Calculated properties

r²SCAN+rVV10 with HSE06 band edges predicts that InSb(100) (F-43m) deposited on Ge(100) (Fd-3m), lattice match 2 has a valence band step from Ge to InSb of -0.247 eV and a conduction band step from Ge to InSb of -0.830 eV. Measurements on the interface of Ge with InSb find a valence band offset of 0 eV (in size) and a conduction band offset of 0.5 eV (in size, (110) face, amorphous Ge overlayer, photoemission).

r²SCAN+rVV10 with HSE06 band edges predicts that PrBr3(10-10) (P63/m) deposited on TiO2(101) (P42/mnm) (remark: 4f levels left out) has a valence band step from TiO2 to PrBr3 of 0.250 eV and a conduction band step from TiO2 to PrBr3 of 1.18 eV.

r²SCAN+rVV10 with HSE06 band edges predicts that WS2(0001) (P63/mmc) deposited on NaInSe2(01-12) (R-3m), lattice match 2 has a valence band step from NaInSe2 to WS2 of 1.21 eV and a conduction band step from NaInSe2 to WS2 of 0.937 eV.

r²SCAN+rVV10 with HSE06 band edges predicts that Fd-3m ZnCr2O4(100) on F-43m GaAs(100) has a valence band step from GaAs to ZnCr2O4 of -2.34 eV and a conduction band step from GaAs to ZnCr2O4 of 0.606 eV.